Simulation summary

caesium hexachlorogermanate (space group Fm-3m), point defect H<sub>i</sub> by r2SCAN+rVV10 with HSE06 band edges → unpaired-spin count for q = +1 0.00, unpaired-spin count for q = 0 1, unpaired-spin count for q = -1 0.00
olivine-type Ca<sub>2</sub>SiSe<sub>4</sub>, point defect H<sub>i</sub> by HSE06 → transition level ε(1-/1+) measured from the VBM 1.95 eV, transition level ε(1-/1+) measured down from the CBM 1.51 eV